Calculations on CuGa3P2Te2 [P-4m2, no. 115] with PBEsol yield a bulk modulus of 69 GPa.

Calculations on YLu5Al2O2 [I4/mmm, no. 139] with PBEsol yield a bulk modulus of 96 GPa.